Computed values

- Ga5AlN3Sb3 (space group #6): MACE-MPA-0 (machine-learned potential) (remark: without LO-TO splitting) highest optical phonon frequency at Γ 658 cm⁻¹
- CdHgZnSe3 (space group #156), at the lattice parameters of CdHgZnS3: r2SCAN+D3(BJ) theoretical band gap 0.68 eV
- Pb5As (space group #155), at the lattice parameters of Pb5Sb: DFT (PBEsol) near-Fermi-level density of states (DOS, window half-width ≈ 0.2 eV) 0.550 states/eV per atom
- NiAs-type titanium arsenide, (0001) in-plane biaxial strain of +1.6%: PET-MAD-S 1.6 (machine-learned potential) frequency of the lowest Γ-point optical mode (negative values denote imaginary frequencies) 185.6 cm⁻¹